| formula | system | theory | remark | result |
|---|---|---|---|---|
| β-Si₃N₄(0001) with surface densities of 6.0 nm⁻² for NH₂ and 6.0 nm⁻² for NH | band of the Si-C stretch of CH3 bonded to Si (mixed with the rock of CH3 bonded to Si; bend of NH bonded to two Si; one mode per cell) at the reacting site after the step N-H* + SiMe3Cl → N-SiMe3* + HCl, cell area 1.5 nm² | DFT (PBEsol) | not checked against measurements; the product may have lower forms; less sure, as it couples to atoms that were held | IR band intensity per simulation cell (electric field along the surface normal) 0.2 km/mol |
| H/Si(110) (H-capped everywhere but the reacting site) | band of the Si-H stretch of SiH bonded to three Si (one mode per cell) at the reacting site after the step NH3(g) → NH2* + H* (at two bonded surface atoms (bare Si and bare Si)), cell area 1.3 nm² | DFT (PBEsol) | not checked against measurements; the product may have lower forms; rough, from few k-points | integrated IR absorption intensity per cell, summed over both in-plane polarisations 72 km/mol |
| α-cristobalite SiO₂(101) surface with 4.9 NH₂/nm² | band of the antisymmetric Si-N stretch of NH bonded to two Si (one mode per cell) at the reacting site after the step N-H* + SiMe3(NMe2) → N-SiMe3* + HNMe2, cell area 1.6 nm² | rev-vdW-DF2 | not checked against measurements; one of several forms of this termination; the product may have lower forms | IR band intensity per simulation cell (electric field along the surface normal) 130 km/mol |